{"compound": "the reaction CH3NC(CH3)NCH* + O* → CH3NC(CH3)NC* + OH* on Ir(111)", "method": "harmonic transition-state theory on optB88-vdW//rev-vdW-DF2", "remark": "the same calculation in rev-vdW-DF2 missed its lab check on barriers", "log10 of the forward rate constant in site⁻¹ s⁻¹ at 200 °C and unit coverages": -1.1, "log10 of the forward rate constant in site⁻¹ s⁻¹ at 300 °C and unit coverages": 1.4, "log10 of the forward rate constant in site⁻¹ s⁻¹ at 400 °C and unit coverages": 3.2, "log10 k_b (s⁻¹ per site, unit coverages) at 300 °C": 2.4}
{"compound": "gas-phase electron-impact dissociative ionization e + SnF2(NH2) → SnF2⁺ + NH2 + 2e", "method": "B2GP-PLYP-D3(BJ)//ωB97X-D3(BJ)", "remark": "not checked against measurements", "thermodynamic threshold (T = 0 K) [eV]": 12.09}
{"compound": "gaseous TiCpH(NMe2)2", "method": "PBE0-D3(BJ)", "permanent electric dipole moment [D]": 1.60, "HOMO energy, E_HOMO [eV]": -6.07, "calculated E_gap (HOMO-LUMO) [eV]": 5.15, "zero-point energy (ZPE) [kJ/mol]": 670.7, "standard absolute molar entropy, 298 K [J/(mol K)]": 500, "harmonic IR peak position of the most intense band [1/cm]": 2971}
{"compound": "gas-phase BClI fragmenting into BI and atomic chlorine", "method": "ωB97M-V//ωB97X-D3(BJ)", "remark": "not checked against measurements", "BDE at 0 K [eV]": 3.67}